Task: estimate the r²SCAN result for CaSnN2 in Pna21.
Answer: Sn 5s electron count per atom (filled states) 1.0, mean energy of the filled tin 5s states measured from the valence band edge -7.82 eV, Sn 5p electron count per atom (filled states) 1.2, mean energy of the filled tin 5p states measured from the valence band edge -2.70 eV, N 2p electron count per atom (filled states) 4.5 and mean energy of the filled nitrogen 2p states measured from the valence band edge -1.49 eV

Q: What does r²SCAN give for CuPd₁₄Ta in No. 123?
A: The Ta 5d electron count per atom (filled states) is 3.5, the occupied Ta 5d band center relative to the Fermi level is -3.58 eV, the Pd 4d electron count per atom (filled states) is 9.3, the occupied Pd 4d band center relative to the Fermi level is -2.67 eV, the Cu 3d electron count per atom (filled states) is 9.8 and the occupied Cu 3d band center relative to the Fermi level is -2.05 eV.

Q: What does r²SCAN give for BePd₃ in No. 63?
A: The Pd 4d electron count per atom (filled states) is 9.3 and the occupied Pd 4d band center relative to the Fermi level is -2.70 eV.

Task: estimate the r²SCAN result for TlAsF₄ in No. 5.
Answer: As 4p electron count per atom (filled states) 1.4, mean energy of the filled arsenic 4p states measured from the valence band edge -4.13 eV, F 2p electron count per atom (filled states) 5.6 and mean energy of the filled fluorine 2p states measured from the valence band edge -3.38 eV